Simulation summary

Compound & Space group & System & Functional & On-site force constant of Ca (softest direction) [eV/Å²] & On-site force constant of Ca (intermediate direction) [eV/Å²] & On-site force constant of Ca (stiffest direction) [eV/Å²] \\
\hline
rutile SnO2 & P42/mnm & Ca on Sn's site, charge -2 & r2SCAN meta-GGA & 9.2 & 15.9 & 18.2 \\